Calculated properties

Task: estimate the vdW-DF-C09 result for rhombohedral ordered Hg0.2Zn0.8Te [R3m, No. 160] (ε_[1-100] = +3%, uniaxial).
Answer: energy difference ΔE with respect to the unstrained lattice 4.541 meV/atom and uniaxial stress (+ tensile, − compressive) 1.715 GPa

Task: estimate the r2SCAN result for hexagonal Ga3Ge2Sc3Zn [P-62m, No. 189].
Answer: phonon resistivity ρph perpendicular to c at room temperature 46.81 micro-ohm cm, 300 K lattice-scattering resistivity along c 48.48 micro-ohm cm, EPC constant λ 0.384 and mean free path of electrons at room temperature 5.262 nm

Task: estimate the PBEsol result for tetragonal Cu2Pt3W [P4/mmm, No. 123].
Answer: product of resistivity and electron mean free path in the ab plane 7.742 10⁻¹⁶ Ω m², product of resistivity and electron mean free path along the c direction 14.49 10⁻¹⁶ Ω m², Hill-averaged Poisson ratio 0.317, longitudinal wave velocity of the polycrystalline aggregate 4.627 km/s, transverse sound velocity vt of the polycrystalline aggregate 2.397 km/s and θD^el 332.4 K

Q: What does rigid-ion Morse (force field) give for orthorhombic ordered Mg0.5Zn0.5O [Pmmn, No. 59] (-1.5% biaxial strain parallel to (100))?
A: The energy difference ΔE with respect to the unstrained lattice is 4.855 meV/atom and the average in-plane stress (σxx + σyy)/2 (tensile > 0) is -5.706 GPa.

Task: estimate the PBEsol result for monoclinic Co2IrRuSc2 [C2/m, No. 12].
Answer: excess enthalpy over a mechanical mixture of R-3m Sc2Ru3Ir and R-3m Sc2Co3Ir -3.006 meV/atom, Hill-averaged Poisson ratio 0.339, longitudinal wave velocity of the polycrystalline aggregate 5.503 km/s, transverse sound velocity vt of the polycrystalline aggregate 2.717 km/s and θD^el 372.7 K

Q: What does LDA give for tetragonal AgInS2 (-3% biaxial strain parallel to (001))?
A: The energy difference ΔE with respect to the unstrained lattice is 7.044 meV/atom and the average in-plane stress (σxx + σyy)/2 (tensile > 0) is -1.631 GPa.

Task: estimate the PBEsol result for trigonal As3GaIn3N [P3m1, No. 156].
Answer: θD^el 254.2 K

Task: estimate the PBEsol result for K2AcSbS4 [P2/m] (remark: doubtful).
Answer: harmonic mean of the directional hole effective masses 1.044 m_0

Task: estimate the r²SCAN+rVV10 result for monoclinic AgAlHg2SSe3 [Cm, No. 8].
Answer: harmonic mean of the directional hole effective masses 0.812 m_0

As measured, MnSiO3 (P-1) has a formation enthalpy of -1320.9 kJ/mol, or -2.738 eV/atom (298 K).
Task: estimate the BLYP result for MnSiO3 [R-3] (remark: doubtful: it includes the strain energy of another functional's geometry).
Answer: heat of formation -2.17 eV atom⁻¹

Q: What does r2SCAN give for tetragonal BeLiO4V [I-4, No. 82] ((100) biaxial strain, ε∥ = +2.25%, ε⊥ = 0)?
A: The softest optical mode frequency at q = 0 (negative if unstable) is 217.5 cm⁻¹, the average high-frequency dielectric constant is 3.282 and the isotropically averaged refractive index n(λ → ∞) is 1.812.

Task: estimate the r²SCAN+D3(BJ) result for orthorhombic AlAs3Ga2 [Cmc2_1, No. 36].
Answer: harmonic mean of the directional hole effective masses 0.207 m_0